- Rb5H4Cl (Immm): DFT (PBEsol) calculated Eg 3.0 eV
- orthorhombic WSnO4, +1.5% biaxial strain in (001), no Poisson relaxation: vdW-DF3-opt2 calculated Eg 1.8 eV; vs experiment: unstrained WSnO4 (α, orthorhombic, Pnna): band gap 1.7 eV
- Ag2O3 (Fdd2), (100) biaxial strain, ε = -1%: r²SCAN0 calculated Eg 2.9 eV
- ordered Ga0.5Al0.5As (Pmn21): hybrid DFT (HSE06) calculated Eg 1.8 eV
- WZn7 (Fm-3m): hybrid DFT (HSE06) calculated Eg 0.0 eV
- IrAuCu2 (R3m): HISS calculated Eg 0.0 eV
- CsHS (P21/m): hybrid DFT (HSE06) calculated Eg 4.3 eV
- ZnSc2O4 (Fd-3m): revM06 calculated Eg 6.9 eV
- IrAsS (Pca21): DFT (PBEsol) calculated Eg 1.3 eV
- YAlSi2 (P-3m1): DFT-LDA calculated Eg 0.0 eV
- LaPbSbO6 (P312), under 10 GPa pressure: hybrid DFT (HSE06) calculated Eg 4.0 eV
- Cs3KAu2AsP (Pm), (001) biaxial strain, ε = -2%: DFT (r2SCAN) calculated Eg 1.0 eV
- ZnPb2HgS4 (P-42m), at the lattice parameters of ZnCd2HgS4: DFT (PBEsol) calculated Eg 0.2 eV
- La2S2BrI (Pmm2): HSE06+D3 calculated Eg 3.9 eV
- CaAgSeCl (R-3m): HSEsol calculated Eg 2.5 eV
- In2GaN3 (P-3m1), -1.5% uniaxial strain along [0001]: QSGW calculated Eg 1.8 eV
- RbSnInBr6 (P312): HISS calculated Eg 3.4 eV
- AgScGeS4 (I-4), at the lattice parameters of AgAlGeS4: DD-r²SCANH calculated Eg 3.1 eV
- NaLiCuPS4 (I-4), (001) biaxial strain, ε = +1.6%: DFT (r2SCAN) calculated Eg 2.2 eV
- HfTiMoAu (P4mm): PBEsol+SOC calculated Eg 0.0 eV
- YMn2GeSi (I4mm): hybrid DFT (HSE06) calculated Eg 0.0 eV
- PbF4 (I4/mmm): HSE06@PBE calculated Eg 3.7 eV
- Al2BAs3 (I-4m2), under 2 GPa pressure: DFT (PBEsol) calculated Eg 0.6 eV
- PbCd2Se3 (Imm2): DFT (PBEsol) calculated Eg 1.4 eV